First-principles data

With PBEsol on r²SCAN geometries, we obtain for Si on Ti's site (in the electrode's outer plane that the polarization points towards; nearest its centre are Si at 0.0 Å, N at 1.8 Å and O at 1.8 Å) in a stack of TiN(111)/orthorhombic Hf0.5Zr0.5O2/TiN(111) stack with 5.6 additional O atoms per nm² (remark: atoms' shifts narrowly missed their lab check; one small model of the interface; the oxide has a head-to-head domain wall) an initial-state Hf 4f binding energy shift due to the defect, for a single atom 3.3 Å from the defect centre of 0.10 eV.